DFT results

- Ca5Nb35C39 (P4/m): LDA net magnetization 0.0 μB per atom
- Ba5P3 (Cmcm, orthorhombic): r²SCAN+rVV10 (remark: the magnetic order is undecided) net magnetization 0.1 μB per atom
- HfCo2Ge (Pnma, orthorhombic): r2SCAN net magnetization 0.0 μB per atom
- NaBeB3O6 (C2221): PBEsol net magnetization 0.0 μB per atom